{"formula": "(0001) face of beta-Si3N4 bearing 6.0 NH2 and 6.0 NH species per square nanometre", "case": "surface N atom (bonded to 2 Si, and to Al of the adsorbate; 1.4 Å below the adsorbate-free surface's top heavy atom) beside the adsorbed product of the step N-AlEt2* + NH3 → N-AlEt(NH2)* + C2H6 (earlier: AlEt3 monomer binds at N-H and loses Et as C2H6), coverage 0.67 per nm²", "xc": "PBEsol ΔSCF on r2SCAN+rVV10 geometries", "remark": "its lab check passed, but had no case like this; the product may have lower forms", "N 1s core-level binding energy (CLBE, from the surface's pre-adsorption vacuum level, aligned to one measured peak) [eV]": 400.09, "ΔBE(N 1s) vs. the substrate peak [eV]": -0.46}
{"formula": "α-cristobalite SiO2(101) surface with 4.9 single silanol groups per nm²", "case": "N atom (in C4H13N2OZr; bonded to 2 C and Zr; accepting an H bond from O; one of 2 alike) of the adsorbed product of the step O-Zr(NMe2)3* + H2O → O-Zr(NMe2)2(OH)* + HNMe2 (earlier: Zr(NMe2)4 binds at O-H and loses NMe2 as HNMe2), coverage 0.61 per nm²", "xc": "PBEsol ΔSCF on r2SCAN+rVV10 geometries", "remark": "its lab check passed, but had no case like this; the product may have lower forms", "N 1s core-level binding energy (CLBE, from the surface's pre-adsorption vacuum level, aligned to one measured peak) [eV]": 403.59}